amorphous SiO2 surface bearing 4.1 OH groups per nm², reaction O-H* + MoOCl4 → O-MoOCl3* + HCl, 1.45 nm² supercell by ωB97M-V//r2SCAN+rVV10 (remark: r2SCAN+rVV10 missed its lab check on barriers; one patch of a glass that a learned potential made; the slab has a lower form) -> activation barrier relative to the adsorbed state 0.65 eV, transition-state energy relative to the separated reactants -0.34 eV